Simulation summary

In7P6Sb (#1), neutral P vacancy (V_{P}) (site 6 of 6), 28 atoms per supercell by hybrid DFT (HSE06) → theoretical highest occupied to lowest unoccupied eigenvalue gap 0.000 eV
TiGa6AlAs8 (#1), dopants close together by DFT (PBEsol) → theoretical highest occupied to lowest unoccupied eigenvalue gap 0.000 eV
3R-gallium(II) selenide, Pt replacing Ga (Pt_{Ga}) (site 1 of 2), 1/14 substitution by HSE06+D3(BJ) → theoretical highest occupied to lowest unoccupied eigenvalue gap 0.000 eV, total spin moment m_s of the cell 1 μ_B, largest single-site spin moment (m_max) 0.367 μ_B
scheelite-type strontium molybdate (#88), Cu replacing Mo (Cu_{Mo}), 1/4 substitution by hybrid DFT (HSE06) → theoretical highest occupied to lowest unoccupied eigenvalue gap 2.253 eV, total spin moment m_s of the cell 5 μ_B, largest single-site spin moment (m_max) 0.883 μ_B